DFT results

r2SCAN+rVV10 gives amorphous In0.43Ge0.3Sn0.14Ga0.13Ox (remark: a learned potential made the glass) a density of 6.010 g/cm³, a Young's modulus of 105 GPa, a mean coordination of the cations of 5.24, a mean bond length of 2.021 Å and a formation energy of -1.80 eV/atom.

r2SCAN+rVV10 predicts that amorphous Ge46Te54 (remark: a learned potential made the glass) has a density of 5.594 g/cm³, a Young's modulus of 28.9 GPa, a mean coordination of 2.96 and a formation energy of 0.0601 eV/atom.